First-principles data

Crystal, Space group, System, Theory, Remark, Result
a-Ta2O5 with a surface OH coverage of 4.7 per nm², -, "reaction Mo(CO)6 → Mo(CO)5* + CO, 1.27 nm² cell, gas at 10 Pa", transition-state theory on r2SCAN+rVV10, this method missed its lab check on sticking probabilities; one patch of a glass that a learned potential made; the slab has a lower form, "activation energy for reaction out of the adsorbed state from the Arrhenius equation at 250 °C 1.22 eV; log10(ν / s⁻¹) of the reaction out of the adsorbed state at 250 °C 13.0; log10 of the first-order rate constant for reaction of the adsorbed species, in s⁻¹, at 250 °C 1.3; log10(k_rev/s⁻¹) at 250 °C 6.7; decadic logarithm of the reaction probability per incident molecule at 250 °C -9.2"
Ge(100)-(2×1):H with one H per dimer atom, -, "etch step (*Ge)2(*GeH)GeH + H2O(g) → (*Ge)2GeH(OH) + *GeH2 (H2O breaking the Ge-Ge dimer bond), 1.28 nm² cell", r2SCAN+rVV10, -, Ge-O distance at the transition state (a bond that the reaction forms) 2.20 Å; Ge-H distance at the transition state (a bond that the reaction forms) 2.37 Å; scissile O–H bond length in the transition structure 0.99 Å; scissile Ge–Ge bond length in the transition-state geometry 3.21 Å
gas-phase dissociation SnH3Et → SnH2Et + H, -, -, PBE0-D3(BJ)//ωB97X-D3(BJ), not checked against measurements, bond dissociation energy (BDE) at 0 K 3.10 eV
"m-HfO2 (111) slab in vacuum (P21/c, 5 cation layers)", -, "1×2 cell, bare", r2SCAN+rVV10, not checked against measurements, mean bond distance from surface O to its 2 nearest-neighbor cations 1.99 Å; mean net Bader charge of surface O coordinated to 2 metal atoms -1.26 e; mean bond distance from surface O to its 3 nearest-neighbor cations 2.14 Å; mean net Bader charge of surface O coordinated to 3 metal atoms -1.33 e; mean bond distance from surface O to its 4 nearest-neighbor cations 2.20 Å; mean net Bader charge of surface O coordinated to 4 metal atoms -1.34 e
O vacancy in the vicinity of the a-Al2O3/a-ZrO2 interface, -, "0.9 Å into the amorphous Al2O3 from interface 1, at a site bonded to 2 Al + 1 Zr", TASK, one site in one model; includes a wider rearrangement of the stack; not converged with the cell's size; a lower structure may be missing; the same calculation in HSE06 missed its lab check, "effective correlation energy U (negative for negative-U behavior), charge state +1 -0.05 eV"
CH3N(CH)CH* dissociation into CH3NCH* and CH* on the Al/Ir-terminated IrAl(110) surface, -, -, RPBE//rev-vdW-DF2, not checked against measurements, ΔE of reaction with adsorbates at infinite separation 0.46 eV
[In(C2H4N4)(OH)(H2O)4]²⁺ dissolved in water, -, "octahedral, singlet, ligand bound by 1 ring N, protonated at ring N; ligand, in any protonation state: 3-amino-1,2,4-triazole", B3LYP-D4/C-PCM with no outer waters, -, bond length d(In–N) to the ligand's ring donor atom 2.196 Å; In–O distance to the hydroxido ligand 2.064 Å; shortest In–O(water) distance 2.254 Å; d_max(In–OH2) 2.266 Å
the reaction cyclo[CH2CH2CH2CHCH]* → cyclo[CH2CH2CHCHCH]* + H* on Ni/Si-terminated NiSi(111), -, -, optB88-vdW//rev-vdW-DF2, not checked against measurements, ΔE of reaction with adsorbates at infinite separation -0.57 eV
amorphous-phase MgSiO3, -, "reaction Mg-O + HF → Mg-F + H-O of one molecule with one Mg-O bond, at one 2.02 Å bond picked for a low product, with the attacked Mg bonded to 5 O, and the leaving O to 1 Si and 2 Mg at angles of 91° and 137° to the bond", transition-state theory on r2SCAN+rVV10, "not checked against measurements; a learned potential made the glass; other bonds change too; may be several orders of magnitude too high; the search is unsure in glasses with a metal; rough, as the saddle's unstable mode wasn't resolved; a higher saddle may lie on the way; no tunnelling or back reaction", decadic logarithm of the rate coefficient in s⁻¹ for a molecule in the site neighbouring the bond at 25 °C -4.8
gaseous TaCl3⁻, -, "quartet, anion of: tantalum trichloride", ωB97M-V//ωB97X-D3(BJ), a ground state's spin is unsure, doublet-state electronic energy with respect to the quartet state 0.10 eV
the reaction MoCp(CO)2(NO)* → Mo(cyclo[CCHCHCHCH])(CO)2(NO)* + H* on Mo(111), -, -, harmonic transition-state theory on RPBE//rev-vdW-DF2, "the barrier may be too low, as DFT didn't follow the whole path; it probably has a faster way to split", "decadic logarithm of the forward rate coefficient in s⁻¹ at 200 °C 5.1; decadic logarithm of the forward rate coefficient in s⁻¹ at 300 °C 6.7; decadic logarithm of the forward rate coefficient in s⁻¹ at 400 °C 7.8; 300 °C reverse rate constant per site at unit coverages, log10(k/s⁻¹) 9.2; log10 of the reactive sticking probability at 300 °C 0.0"
amorphous MoO3 with 4.1 OH per nm² (a model of molybdenum's native oxide), -, "reaction O-H* + HfCpCl3 → O-HfCl3* + CpH (HfCpCl3 = trichloro(cyclopentadienyl)hafnium), 1.46 nm² cell, gas at 10 Pa", transition-state theory on rev-vdW-DF2//r2SCAN+rVV10, this method missed its lab check on sticking probabilities; one patch of a glass that a learned potential made; with estimated vibrations, "log10 of the first-order rate constant for reaction of the adsorbed species, in s⁻¹, at 250 °C -0.4"
Si–O bond cleavage in Si(OH)3-OB(OH)3⁻ (borosilicate glass cluster model) by H3PO4 in aqueous solution, -, "3 further explicit waters, etchant at 1 mol/L, associative path", ωB97M-V/SMD//B3LYP-D4, this method missed its lab check, electronic energy of the exit-channel complex relative to the separated-reactant asymptote -85.0 kJ/mol
"Si(100)-(2×1), with one H on each dimer atom", -, "GeH4 adsorbed, 1.18 nm² cell, gas at 10 Pa", transition-state theory on rev-vdW-DF2//r2SCAN+rVV10, not checked against measurements, "log10(equilibrium coverage) of the molecularly adsorbed species at 250 °C, as a fraction of sites and with reactions neglected -8.8"
splitting of a free PCl2Br molecule into neutral PClBr and Cl fragments, -, -, CCSD(T)//ωB97X-D3(BJ), not checked against measurements, bond dissociation energy (BDE) at 0 K 3.19 eV
zinc-blende SiGe, -, "Ge self-interstitial (Ge(i)), an ordered alloy, charge +1, spin 1/2, about Cs symmetry, nucleus: Ge with 3 Si at 2.39 to 2.42 Å and 1 Ge at 2.48 Å, 3.19 Å from the atom with the most spin", hybrid DFT (HSE06), this charge is never the stable one; the isotropic part lacks core polarization, "principal HFCC A(⁷³Ge), smallest in magnitude -17.7 MHz; ⁷³Ge hyperfine principal value A2 (ordered by magnitude) -18.1 MHz; ⁷³Ge A-tensor eigenvalue of largest magnitude -21.5 MHz"
clean (110) surface of NiAl, -, "O atom (bonded to C; O-C 1.17 Å) of intact adsorbed Co(CO)3(NO), coverage 1.08 per nm²", PBEsol ΔSCF on r2SCAN+rVV10 geometries, "its lab check passed, but had no case like this", "O 1s binding energy (referenced to the Fermi level, calibrated to one measured line) 531.45 eV"
gaseous ClF3, -, name: chlorine trifluoride, ωB97X-D3(BJ), -, shortest center-to-ligand Cl-F distance 1.597 Å; longest Cl–F distance from the central atom to a ligand 1.691 Å; narrowest F–Cl–F angle 87 deg; largest F–Cl–F bond angle 174 deg
"substrate-free ZrO2 film 6 cation layers thick, cut parallel to the (100) plane of the antipolar Pbca crystal", -, "indexed on a 10.1 × 5.3 × 5.1 Å cell, with 1 NH3 taken up on each face per 27 Å² cell", PBEsol on r2SCAN+rVV10 geometries, not checked against measurements, "surface energy (mean of both faces, relative to the crystal and free NH3 at 0 K) 0.9 J m⁻²; energy above the monoclinic bulk (space group P21/c), with NH3 referenced to the free molecule at 0 K 284.7 meV per cation; energy of the uncleaved crystal above the bulk monoclinic phase (space group P21/c) 41.0 meV per cation; adsorption energy per NH3 relative to the bare film (negative if favorable) -1.421 eV"
gaseous RhCl(OH), -, name: chloro(hydroxo)rhodium, ωB97M-V//ωB97X-D3(BJ), -, 2S+1 (ground state) 4
scission of surface-bound CCHCHC(C)CHC into surface-bound CCHCHCCHC and a carbon adatom on Ru(0001), -, -, RPBE//rev-vdW-DF2, not checked against measurements, ΔE of reaction with adsorbates at infinite separation -0.19 eV
the gas-phase dissociative electron attachment e⁻ + LaBr2(NH2) → LaBr(NH2)⁻ + Br, -, -, r2SCAN-D4//ωB97X-D3(BJ), not checked against measurements, reaction threshold energy from thermochemistry at 0 K 4.04 eV
cyclo[CCHCH2CHCHCHCHCH]* + O* → cyclo[CCCH2CHCHCHCHCH]* + OH* on Cu(111), -, -, harmonic transition-state theory on rev-vdW-DF2, this method missed its lab check on barriers, "log₁₀(k1/s⁻¹), forward step, per site with θ = 1 for each adsorbed reactant, T = 200 °C 6.8; log₁₀(k1/s⁻¹), forward step, per site with θ = 1 for each adsorbed reactant, T = 300 °C 7.9; log₁₀(k1/s⁻¹), forward step, per site with θ = 1 for each adsorbed reactant, T = 400 °C 8.8; 300 °C reverse rate constant per site at unit coverages, log10(k/s⁻¹) 4.6"
RhSi, Pnma, "(001) surface, outer planes as cut: Rh/Si/Si/Rh at depths of 0.0/0.9/1.7/2.6 Å, axes: 5.6 × 3.1 × 6.4 Å", r2SCAN+rVV10//rev-vdW-DF2, not checked against measurements, work function φ 4.6 eV
"Al-doped, O-deficient tetragonal Hf0.5Zr0.5O2 (P42/nmc) with Al on 6.25% of cation sites and compensating vacancies on 1.56% of O sites", -, "clamped to the polar phase's (111) plane at 0% biaxial strain, in its own lowest orientation, one quasi-random Hf15Zr15Al2O63 cell", r2SCAN+rVV10, "the tetragonal cell is distorted, and is tetragonal only on average", ECN(Al) 4.0; mean bond length of aluminum atoms 1.810 Å; ECN(Hf) 6.2; mean bond length of hafnium atoms 2.118 Å; ECN(Zr) 6.6; mean bond length of zirconium atoms 2.152 Å
amorphous AlOF, -, "reaction AlH* + F* + SiH4(g) → AlH2* + SiH3F(g) at a top Al atom (originally bonded to 4 F and 2 O), in a rebuilt form of the surface, 1.39 nm² cell", HSE06-D3(BJ)//r2SCAN+rVV10, not checked against measurements; a state may be metastable; one site of one small amorphous model, ΔE_rxn for the ligand-uptake step 0.98 eV
β-Si3N4, P63/m, "B on Si's site next to C on N's site, charge +2, on the N site with 3 Si at 1.73 Å", DFT (r2SCAN), such values missed their lab check, "initial-state ΔBE(Si 2p) vs. defect-free crystal (single atom at r = 2.8 Å from defect center) 1.90 eV; initial-state N 1s BE shift vs. pristine bulk (one atom at 3.2 Å from the defect center, lower-valued of 2 distinct environments there) 0.83 eV; N 1s BE shift vs. defect-free bulk in the initial-state approximation (single atom 3.2 Å from the defect centre, higher-valued of 2 environments at this distance) 1.69 eV; initial-state ΔBE(Si 2p) vs. defect-free crystal (single atom at r = 3.3 Å from defect center) 0.91 eV; initial-state Si 2p BE shift vs. pristine bulk (one atom at 3.5 Å from the defect center, lower-valued of 2 distinct environments there) 0.74 eV; Si 2p BE shift vs. defect-free bulk in the initial-state approximation (single atom 3.5 Å from the defect centre, higher-valued of 2 environments at this distance) 1.28 eV"
elementary step Ni(cyclo[CCHCHCHCH])(NO)(ads) → Ni(NO)(ads) + cyclo[CCHCHCHCH](ads) on the Ni(111) surface, -, -, harmonic transition-state theory on optB88-vdW//rev-vdW-DF2, "the same calculation in rev-vdW-DF2 missed its lab check on barriers; a ligand is bound by another atom than usual; close to its periodic image, so may depend on the cell's size", "decadic logarithm of the forward rate coefficient in s⁻¹ at 200 °C 0.2; decadic logarithm of the forward rate coefficient in s⁻¹ at 300 °C 2.4; decadic logarithm of the forward rate coefficient in s⁻¹ at 400 °C 4.0; 300 °C reverse rate constant per site at unit coverages, log10(k/s⁻¹) 11.5"
amorphous 1:2:1 indium-gallium-zinc oxide, -, "O atom (bonded to 2 Ga and 1 Zn; 3.98 Å from the defect) at an O vacancy holding one H (charge -1; as H on metal; the missing O was bonded to 3 Ga; nearest metals In at 1.6 Å, Zn at 1.7 Å, In at 2.6 Å, Ga at 2.7 Å and Zn at 3.9 Å)", DFT (r2SCAN), "such values missed their lab check; a learned potential made the glass; metals trap two of the electrons, and in HSE06 such forms are almost never as stable as charge +1", ¹⁷O C_Q 5.82 MHz; asymmetry parameter of the nuclear quadrupole interaction 0.50
gaseous SiF3I, -, name: trifluoroiodosilane, ωB97M-V//ωB97X-D3(BJ), -, I 5p contribution to the hole orbital after ionisation without geometry relaxation 94 %; rms radius of the hole orbital for vertical ionization 1.5 Å
"first transition state in the aqueous cleavage of the Sn-O bond of Sn(OH)3-OGa(OH)2(H2O) (a cluster model of an oxide of In, Ga, Zn or Sn, such as IGZO or ITO) by oxalic acid", -, "3 further explicit waters, etchant at 1 mol/L, a path on which the metal first binds the new group; at this point: Sn-O forms", B3LYP-D4/C-PCM, -, r(Sn–O_leaving) 2.075 Å; imaginary frequency magnitude 60 cm^-1; interatomic distance r(Sn-O) for the developing bond 3.200 Å; angle between the forming bond and the leaving-group bond 72 deg
"Sc+Nb co-substituted HfO2 with the tetragonal P42/nmc structure (cation-site fractions: 3.12% Sc, 3.12% Nb)", -, "stress-free, one quasi-random Hf30ScNbO64 cell", DFT (LDA), the same calculation in r2SCAN+rVV10 missed its lab check; functionals disagree widely, mean static dielectric constant at fixed strain 58.0; lowest principal static κ at fixed strain 18.6; intermediate principal static dielectric constant at constant strain 76.7; highest principal component of the static clamped-strain permittivity 78.7